1. C$_2$Hf$_3$N$_4$Zr$_3$ (Amm2, orthorhombic): PBEsol (remark: doubtful: it includes the strain energy of another functional's geometry) formation enthalpy -1.65 eV per atom
2. In$_2$SSe (P$\bar{3}$m1, trigonal): PBE+D3(BJ) directional harmonic mean hole mass ⟨1/m$_h$*⟩⁻¹ 0.191 m0, Voigt–Reuss–Hill shear modulus 15.73 GPa, isotropic Young's modulus in the Voigt–Reuss–Hill (VRH) scheme 40.14 GPa, single-crystal elastic constant C11 69.04 GPa, single-crystal elastic constant C12 23.27 GPa